crystal  symmetry  theory  cell volume per atom [Å³ per atom]
MgGeSn4O6  P4mm  rev-vdW-DF2  16.9